crystal & space group & system & functional & result \\
\hline
SrLa2Nb2WO12 & #14 & - & DFT (r2SCAN) & density 5.98 g/cm³; energy above competing phases 13 meV/atom; cohesive energy 6.82 eV/atom \\
BiSb & #123 & - & r2SCAN+rVV10 & net moment 0.0 μB per atom \\
RbPd2P2 & #63 & - & DFT (r2SCAN) & density 5.07 g/cm³; energy above competing phases -14 meV/atom; cohesive energy 3.73 eV/atom; states at Fermi level 0.28 per eV per atom \\
ScAsS & #156 & - & DFT (r2SCAN) & density 4.01 g/cm³; energy above competing phases 110 meV/atom; cohesive energy 4.75 eV/atom; states at Fermi level 0.24 per eV per atom \\
SrAlTh2TaO9 & #4 & - & DFT (r2SCAN) & density 8.77 g/cm³; energy above competing phases 119 meV/atom; cohesive energy 7.21 eV/atom \\
Ti3Re6Al & Amm2 & gap: HSE06, wavelength: 365, period: 100, width: 30, height: 150 & Meep, on PBEsol & wire-grid extinction ratio at 365 nm 45.2 dB; wire-grid transmittance at 365 nm 62 % \\
BiGeTe2 & #166 & - & r2SCAN+rVV10 & plasma frequency along a 6.57 eV; plasma frequency along b 6.57 eV; plasma frequency along c 9.35 eV; highest plasma frequency of any direction 9.35 eV \\
MnZrB2O6 & #148 & temperature: 300 & Boltzmann equation in PET-OMat, on a structure that the potential relaxed and DFT didn't & share of the lattice thermal conductivity that is tunnelling between modes at 300 K by the Boltzmann equation in a learned potential 5.70 %; share of the heat-carrying phonons' scattering that is by four-phonon collisions at 300 K by the Boltzmann equation in a learned potential 5.5 %; free path beyond which half of the heat is carried at 300 K by the Boltzmann equation in a learned potential 18.4 nm; lattice thermal conductivity along a at 300 K by the Boltzmann equation in a learned potential 5.64 W/(m K); lattice thermal conductivity along b at 300 K by the Boltzmann equation in a learned potential 5.64 W/(m K); lattice thermal conductivity along c at 300 K by the Boltzmann equation in a learned potential 4.75 W/(m K) \\
BN & #194 & - & DFT (r2SCAN) & net moment 0.0 μB per atom \\
NdWN3 & #33 & - & HSEsol & volume 12 Å³ per atom \\
Rb2Mo2O7 & #164 & - & hybrid DFT (HSE06) & calculated least direct gap 5.64 eV; calculated band gap with spin-orbit coupling 5.51 eV \\
Li3CuZn2Ge2 & #115 & - & DFT (r2SCAN) & net moment 0.0 μB per atom \\